Simulation summary

| crystal | symmetry | theory | calculated density [g/cm^3] | E_compound − E_competing phases [meV per atom] | D(EF) [per eV per atom] |
|---|---|---|---|---|---|
| Cs2S3Y2 | R-3m | rev-vdW-DF2 | 4.00 | 49 | 0.40 |